Calculated properties

Formula, Space group, Case, Functional, Result
monoclinic Ga₂O₃, -, "Se atom occupying an O lattice site (SeO), q = +2, 3-fold coordinated O site, host O–Ga bond lengths 1.84–1.94 Å", r2SCAN meta-GGA, "q_Bader(Ga) for one atom 3.0 Å from the defect center 1.90 e; O Bader charge (mean of 2 atoms, 3.0 Å from defect centre) -1.29 e; O Bader charge (mean of 2 atoms, 3.1 Å from defect centre) -1.29 e; net Bader charge of one gallium atom located 3.1 Å from the center of the defect, for the lower-valued of 2 kinds of site there 1.91 e; q_Bader(Ga) for one atom 3.1 Å from the defect center (higher of 2 distinct values at this distance) 2.00 e; q_Bader(O) for one atom 3.2 Å from the defect center -1.27 e"
bare GaAs(110) surface, -, "surface Ga atom (bonded to 3 As, and to Cl of the adsorbate; 0.5 Å below the adsorbate-free surface's top heavy atom) beside intact adsorbed ZrCl4, 0.74 nm⁻² coverage", r2SCAN on r2SCAN+rVV10 geometries, "initial-state Bader charge of Ga (no core hole) 0.76 e; QTAIM charge of Ga in the presence of the core hole, including the hole's charge 0.71 e"
zinc blende GaP, "F-43m, No. 216", "N-vacancy pair (NP–VP), net charge +3 e", r2SCAN meta-GGA, "q_Bader(Ga) for one atom 4.6 Å from the defect center 0.74 e; P Bader charge (mean of 4 atoms, 5.0 Å from defect centre) -0.80 e; q_Bader(P) for one atom 5.7 Å from the defect center -0.78 e"